DFT results

Calculations on AlMe2Cl adsorbed on amorphous SiO2 with 4.1 Si-CH3 per nm² (coverage 0.69 per nm², intact) with HSE06-D3//r2SCAN+rVV10 (remark: not checked against measurements; one small patch, and a learned potential made the glass) yield an adsorption energy referenced to half a gas-phase [AlMe2Cl]2 molecule of -0.34 eV. With r2SCAN+rVV10, we obtain for a free-standing (001) slab of tetragonal (P42/nmc) Hf₀.₅Zr₀.₅O₂ with 6 cation layers (indexed on a 3.6 × 3.6 × 5.2 Å cell, Hf and Zr in alternate planes, with 2 × (O added as a peroxide) on each face per 26 Å² cell) (remark: not checked against measurements) an interlayer spacing between cation layers 1 and 2 (numbered from the surface, averaged over both faces) of 2.609 Å, an interlayer spacing between cation layers 2 and 3 (numbered from the surface, averaged over both faces) of 2.598 Å and an interlayer spacing between cation layers 3 and 4 (numbered from the surface, averaged over both faces) of 2.598 Å. Calculations on the reaction of adsorbed H₂ with adsorbed Cl to give adsorbed HCl and adsorbed H on the Al-terminated (110) surface of Al₃Ta with r2SCAN+rVV10//rev-vdW-DF2 (remark: the same calculation in rev-vdW-DF2 missed its lab check) yield an energy barrier measured from the isolated adsorbed reactants of 1.48 eV. With rev-vdW-DF2, we obtain for Ta in place of one Ir atom 4.6 Å below the stepped Ir(211) surface a height h of Ta above the top atoms of the bare surface of -4.58 Å, a Ta offset from the lattice site of 0.02 Å, a distance from the tantalum atom to its nearest iridium neighbor of 2.72 Å, a q_Bader(Ta) of 1.54 e and a largest host-lattice atomic displacement u_max of 0.05 Å. With r2SCAN, we obtain for Co on Si's site in TaSi2 (P6222) a Co Bader charge of -0.24 e, a magnetic moment on the Co atom of 1.47 Bohr magnetons, a trace of the relaxation volume tensor of 0.7 Å^3, a shortest Co-Si interatomic distance of 2.47 Å and a shortest Co-Ta interatomic distance of 2.64 Å. With scalar-relativistic CCSD(T), we obtain for a single gas-phase pair of neutral Li and Na atoms (lowest electronic state found, relative to the separate atoms) (remark: not checked against measurements) a V(r = 2 Å) of 0.021 eV, a V(r = 2.2 Å) of -0.399 eV and a V(r = 2.4 Å) of -0.666 eV. With PBEsol on HSE06 geometries, we obtain for a Zn vacancy complexed with Sn on the Ga site (V_Zn–Sn_Ga) in indium gallium zinc oxide (P2/m) (Ga and Zn ordered in rows, charge 0, spin 1/2, about C1 symmetry, nucleus: Ga with 5 O at 1.86 to 2.18 Å, 4.46 Å from the atom with the most spin) (remark: this charge is never the stable one; the isotropic part lacks core polarization) an A_iso(⁶⁹Ga) of -7.45 MHz and a b(⁶⁹Ga) (axial hf term, A∥ = a + 2b) of 0.28 MHz. With r2SCAN+rVV10 on rescaled r2SCAN geometries, we obtain for H diffusing interstitially in palladium (Fm-3m) (remark: the same calculation in r2SCAN missed its lab check on activation energies; run without spin, though r2SCAN would give the crystal moments) a migration barrier for 3D diffusion without ZPE correction of 0.14 eV and an Em for 3D diffusion (incl. r2SCAN ZPE) of 0.25 eV. With CCSD(T)//ωB97X-D3(BJ), we obtain for the gas-phase dissociative electron attachment e⁻ + ZnEt(vinyl) → ZnEt + C2H3⁻ (remark: not checked against measurements) a minimum energy thermochemically required for the reaction at 0 K of 2.85 eV. Calculations on CCOH* → CCO* + H* on Ru(10-15) with rev-vdW-DF2 (remark: this method missed its lab check) yield a forward activation barrier from the adsorbed reactant of 1.12 eV. Calculations on the gas-phase dissociation ZnH(SiMe3) → ZnH + SiMe3 with B2GP-PLYP-D3(BJ)//ωB97X-D3(BJ) (remark: not checked against measurements) yield a dissociation energy at 0 K of 2.85 eV. Calculations on B on the C site (B_C) in 4H-carborundum (4H polytype, charge 0, spin 1/2, on the quasi-cubic site of C, about C1 symmetry, nucleus: C with 4 Si at 1.89 to 1.91 Å, 3.06 Å from the atom with the most spin, mean of 2 alike) with r2SCAN on HSE06 geometries (remark: in a test radical the isotropic part was over 25% off the all-electron value) yield a ¹³C isotropic hyperfine parameter a_iso of 23.2 MHz and an anisotropic ¹³C HFC A_aniso (A∥ = A_iso + 2A_aniso) of 10.7 MHz. Calculations on vacancy-compensated antipolar Pbca-Hf₀.₅Zr₀.₅O₂ (12.5 cation% Al, 6.25 cation% Ti, 3.12% of O sites vacant) (stress-free, one quasi-random Hf13Zr13Al4Ti2O62 cell) with r2SCAN+rVV10 yield an effective coordination number of Ti of 5.4, a mean Ti bond length of 1.967 Å, an effective coordination number of O of 3.2 and a mean O bond length of 2.082 Å. Calculations on Se_W in free-standing monolayer 2H-WSe₂ under 2% biaxial tensile strain with r2SCAN+rVV10 yield a most stable charge state for EF at midgap of 0.00 e. With r2SCAN+rVV10, we obtain for an unsupported (0001) slab of corundum-type α-Al₂O₃ (space group R-3c) containing 8 cation layers (indexed on a 4.8 × 4.8 × 13.0 Å cell, with 1 HF taken up on each face per 20 Å² cell) (remark: not checked against measurements) an average bond distance in metal layer 1 counting inward from the surface (mean of top and bottom) of 1.810 Å, an average bond distance in metal layer 2 counting inward from the surface (mean of top and bottom) of 1.899 Å, an average bond distance in metal layer 3 counting inward from the surface (mean of top and bottom) of 1.899 Å and an average bond distance in metal layer 4 counting inward from the surface (mean of top and bottom) of 1.898 Å. Calculations on Mg on Si's site next to O on N's site in β-Si3N4 (P63/m) (charge +1, spin 1, on the N site with 3 Si at a mean 1.74 Å, about C1 symmetry, nucleus: Si with 4 N at 1.71 to 1.74 Å, 4.12 Å from the atom with the most spin) with r2SCAN on HSE06 geometries (remark: the isotropic part lacks core polarization) yield a ²⁹Si isotropic hyperfine coupling constant of 10.1 MHz and a ²⁹Si anisotropic HFCC A_aniso (A∥ = A_iso + 2A_aniso) of 0.18 MHz. With PBEsol ΔSCF on r2SCAN+rVV10 geometries, we obtain for an N atom (in C9H24HfN3; bonded to 2 C and Hf, and to Ge of the surface; one of 2 alike) of the adsorbed product of the step Hf(NEtMe)4 → Hf(NEtMe)3* + NEtMe* on bare (100)-oriented germanium surface with asymmetric dimers in a primitive (2×2) pattern (coverage 0.78 per nm²) (remark: its lab check passed, but had no case like this; the product may have lower forms) an EB(N 1s) (adsorbate-free surface E_vac = 0, calibrated to one experimental line) of 403.71 eV. With PBEsol on r2SCAN geometries, we obtain for a vacant Ta site in amorphous Ta₅₀Si₂₀N₃₀ (mean over sites) (remark: not checked against measurements; a learned potential made the glass; sites were chosen for an easy hop of the host's atom) a defect formation energy with the Ta chemical potential taken from bulk Ta of 1.68 eV. With PBE0-D3(BJ)//ωB97X-D3(BJ), we obtain for the gas-phase dissociative electron attachment e⁻ + MgCpH → MgCp⁻ + H (remark: not checked against measurements) a minimum energy thermochemically required for the reaction at 0 K of 1.95 eV. Calculations on a Zn atom (bonded to 5 O; to 4 O without the defect; 3.78 Å from the defect) at interstitial H (charge -1; as a hydroxyl; nearest metals Ga at 2.4 Å, Zn at 2.5 Å, Zn at 2.5 Å, Ga at 2.8 Å and In at 3.0 Å) in amorphous In-Ga-Zn-O (In:Ga:Zn = 1:4:1) with LAK on r2SCAN geometries (remark: such values missed their lab check; a learned potential made the glass; it may ionize in a larger cell; metals trap two of the electrons, and in HSE06 such forms are almost never as stable as charge +1) yield a ⁶⁷Zn quadrupolar coupling constant C_Q of -18.0 MHz. With r2SCAN molecular dynamics, we obtain for one impact of a neutral 14.3 eV Xe atom on clean (111) surface of platinum (incident at 45° from the normal, on a line that passes 1.63 Å from Pt at the top and 1.95 Å from Pt at the top, slab at 0 K, depths below the host's highest atom, negative above it) (remark: one trajectory, not a mean) a kinetic energy of the projectile at t = 1.3 fs of 14.36 eV, a kinetic energy of the projectile at t = 16.5 fs of 14.40 eV, a kinetic energy of the projectile at t = 30.6 fs of 14.43 eV, a kinetic energy of the projectile at t = 44.7 fs of 14.35 eV, a kinetic energy of the projectile at t = 59 fs of 13.95 eV and a kinetic energy of the projectile at t = 73.5 fs of 12.82 eV. Calculations on the transition state in the aqueous oxidation of the Si-Si bond of Si(OH)3-SiH3 (a cluster model of silicon) by ClO⁻ (3 further explicit waters, etchant at 1 mol/L, one-step oxidation; at this point: 2 Si-O bonds form, Si-Si breaks and O-Cl breaks) with ωB97M-V/SMD//B3LYP-D4 yield a Si-Si WBO (bond to leaving group) of 0.86, an intrinsic atomic orbital (IAO) charge on the Si center of 1.53 e, an intrinsic atomic orbital (IAO) charge of the departing silicon of 0.26 e and a WBI of the forming Si–O bond of 0.22. With PBEsol, we obtain for a substitutional S atom (S_W) in bcc wolfram (remark: this method missed its lab check) a trace of the relaxation volume tensor of -1.8 Å^3, a lower bound over defect orientations of the formation energy change per unit tensile biaxial strain in the (110) plane of 40 meV/%, a largest (most positive or least negative) strain derivative of the formation energy among defect orientations, (110) biaxial tension of 46 meV/%, a lowest slope of formation energy vs. tensile strain among defect orientations, uniaxial stress along [100] of 13 meV/% and a strain derivative of the defect formation energy for uniaxial stress along [100] (tensile strain positive), maximum over defect orientations of 21 meV/%. With HISS, we obtain for V_O in a-In-Zn-O (In:Zn = 5:1) (174-atom sample no. 1) (remark: a learned potential made the glass; not checked against measurements) a defect level +2/0 below EC (positive = below the CBM), with each charge state at its minimum-energy site of 0.02 eV.